Simulation summary

- geikielite (MgTiO3) (R-3): r2SCAN, on the structure from HSE06 ion-clamped dielectric constant from the r2SCAN meta-GGA 4.36
- Tc5ZnGa3Si6 (Cc): r2SCAN, on the structure from r2SCAN ion-clamped dielectric constant from the r2SCAN meta-GGA 24.19
- ordered GaSb0.5P0.5 (P-4m2): r2SCAN, on the structure from HSE06 ion-clamped dielectric constant from the r2SCAN meta-GGA 12.68
- Zn19Si9O36(SO4) (P1): r2SCAN, on the structure from r2SCAN ion-clamped dielectric constant from the r2SCAN meta-GGA 3.17
- Rb2LiSc(BO3)2 (P-3m1): r2SCAN, on the structure from HSE06 ion-clamped dielectric constant from the r2SCAN meta-GGA 3.09
- Hg2SO4 (C2): r2SCAN, on the structure from HSE06 ion-clamped dielectric constant from the r2SCAN meta-GGA 3.57
- SbAsO3 (Pbca): r2SCAN, on the structure from HSE06+D3 ion-clamped dielectric constant from the r2SCAN meta-GGA 4.28
- CdAsP (I212121): r2SCAN, on the structure from HSE06 ion-clamped dielectric constant from the r2SCAN meta-GGA 10.96